We ran r²SCAN ΔSCF on r²SCAN+rVV10 geometries on a surface O atom (bonded to 3 Hf, and to Si of the adsorbate; 1.4 Å below the adsorbate-free surface's top heavy atom) beside the adsorbed product of the step O-H* + SiH3(NSi2H6) → O-SiH3* + disilazane on (-111)-oriented monoclinic HfO2 after surface hydroxylation (2.3 × 10¹⁴ terminal and 2.3 × 10¹⁴ bridging OH groups/cm²) (θ = 0.76 nm⁻²) (remark: its lab check passed, but had no case like this; the product may have lower forms) and found that its binding energy Eb of the oxygen 1s level with respect to the vacuum level of the surface without adsorbates (calibrated to one measured line) is 535.80 eV, its O 1s core-level shift with respect to the substrate line is 0.60 eV, its O 1s initial-state shift vs. the substrate line is 0.15 eV and its O 1s XPS shift due to final-state effects, measured from the substrate's own peak is 0.45 eV.
We ran r²SCAN ΔSCF on r²SCAN+rVV10 geometries on a surface O atom (bonded to H and Si, and to B of the adsorbate; donating an H bond to O; 0.1 Å below the adsorbate-free surface's top heavy atom) beside intact adsorbed BI3 on α-cristobalite SiO2(101) with 4.9 single silanols per nm² (coverage 0.61 per nm²) (remark: its lab check passed, but had no case like this) and found that its binding energy Eb of the oxygen 1s level with respect to the vacuum level of the surface without adsorbates (calibrated to one measured line) is 540.27 eV, its O 1s core-level shift with respect to the substrate line is 2.30 eV, its O 1s initial-state shift vs. the substrate line is 2.53 eV and its O 1s XPS shift due to final-state effects, measured from the substrate's own peak is -0.23 eV.